PtAl in I41/amd, on the lattice of PtCu / DFT (PBEsol) / ab-plane ρ × λ 11.48 10⁻¹⁶ Ω m² / ρ × λ parallel to the c axis 13.54 10⁻¹⁶ Ω m²